Calculated properties

| Formula | Space group | System | Method | Cell volume per atom [A^3/atom] |
|---|---|---|---|---|
| Rb2InBiI6 | R3, #146 | at 4 GPa | r2SCAN | 38.6 |